DFT results

When V3Si in Pm-3m is calculated with HSE, the density of states within about 0.2 eV of the Fermi level is 0.881 states/eV per atom and the mean Fermi velocity is 2.457 10⁵ m/s.

When HfW2Si6 in C222 is calculated with HSEsol (remark: doubtful: the average over energy may be far from the value at the Fermi level itself, and can even change the other way), the density of states within about 0.2 eV of the Fermi level is 0.148 states/eV per atom.

When PuCl3 in P63/m (+4.5% biaxial strain in the (0001) plane, other dimensions held) is calculated with SOGGA (remark: doubtful), the density of states within about 0.2 eV of the Fermi level is 2.327 states/eV per atom and the spin polarisation near the Fermi level is 100 %.

We ran r²SCAN on HfZrPt2Ga4 in Amm2 and found that its density of states within about 0.2 eV of the Fermi level is 0.347 states/eV per atom.

When CuIr<sub>3</sub> in Cmmm is calculated with TASK, the density of states within about 0.2 eV of the Fermi level is 1.350 states/eV per atom and the mean Fermi velocity is 3.623 10⁵ m/s.

When V<sub>2</sub>Rh<sub>3</sub> in Immm (at 12 GPa) is calculated with GGA-PBEsol, the density of states within about 0.2 eV of the Fermi level is 1.025 states/eV per atom.

When MoCu in Pmma is calculated with HSE12s, the density of states within about 0.2 eV of the Fermi level is 0.531 states/eV per atom and the mean Fermi velocity is 5.070 10⁵ m/s.

We ran GGA-PBEsol on Ru<sub>2</sub>Cu in I4/mmm (on the lattice of Ru2Pt) and found that its density of states within about 0.2 eV of the Fermi level is 0.919 states/eV per atom, its mean Fermi velocity is 4.759 10⁵ m/s, its Drude plasma energy (mean over directions) is 6.749 eV, its Drude plasma energy (in the basal plane) is 7.342 eV, its Drude plasma energy (along c) is 5.370 eV and its resistivity times mean free path, ρλ (mean over directions) is 5.896 10⁻¹⁶ Ω m².